RPA+ on r2SCAN's orbitals run on zinc blende GaAs, Hᵢ diffusion, 1+ charge state finished: barrier to long-range migration in 3D = 0.71 eV
DFT-r2SCAN run on zinc blende InP in F4̄3m, no. 216, Siᵢ diffusion, 2+ charge state finished: E_mig for 3D diffusion = 1.26 eV
DFT-HSE06 run on α-quartz SiO₂ in P3₂21, no. 154, Hᵢ diffusion, 1- charge state finished: migration barrier height along [0 0 1] = 0.26 eV
DFT-r2SCAN run on GaP, F migration by the interstitial mechanism, zinc-blende, charge -1 (remark: not checked against measurements) finished: barrier to long-range migration in 3D = 1.11 eV
RPA+ on HSE06's orbitals run on GeO2, Ni migration by the interstitial mechanism, α-quartz, charge +1, unpaired electrons: 1 (remark: this method missed its lab check) finished: E_mig for diffusion along [0 0 1] = 0.24 eV
CCSD(T) embedded in RPA+ run on SiC, H migration by the interstitial mechanism, 4H, charge +1 (remark: The region's orbitals weren't clearly set apart from the rest in both structures, so the two regions may not be alike; this method missed its lab check) finished: migration energy barrier E_m within the (0 0 1) plane = 0.60 eV
DFT-HSE06 run on ZrO2, Co migration by the interstitial mechanism, monoclinic, charge +3, unpaired electrons: 2 (remark: If the spin changes on the way, to 4 unpaired electrons, the barrier in r2SCAN could be as low as 2.93 eV; this method missed its lab check) finished: migration energy barrier E_m within the (1 0 0) plane = 2.81 eV
CCSD(T) embedded in RPA+ run on Si2N2O, Ti migration by the interstitial mechanism, orthorhombic, charge +2, unpaired electrons: 2 (remark: this method missed its lab check) finished: E_mig for diffusion along [0 0 1] = 0.97 eV